First-principles data

Q: What does DFT (r2SCAN) give for TbZn12 intermetallic (space group I4/mmm)?
A: The electrons per atom (filled shells, Tb 5d) is 3.3, the band centre from the Fermi level (filled shells, Tb 5d) is -2.22 eV, the electrons per atom (filled shells, Zn 3d) is 10 and the band centre from the Fermi level (filled shells, Zn 3d) is -7.83 eV.

Task: estimate the r2SCAN+rVV10 result for W3Te2Se4 (space group P3m1).
Answer: mean Bader basin volume (W) 15.1 Å³, mean Bader basin volume (Te) 29.6 Å³ and mean Bader basin volume (Se) 25.4 Å³

Q: What does r2SCAN+rVV10 give for GeF4 (space group I-43m)?
A: The mean Bader charge (Ge) is 2.75 e and the mean Bader charge (F) is -0.69 e.

Task: estimate the DFT (r2SCAN) result for hafnium titanium carbide (HfTi3C2) (space group P-3m1).
Answer: mean Bader charge (Hf) 0.84 e, mean Bader charge (Ti) 1.15 e and mean Bader charge (C) -2.15 e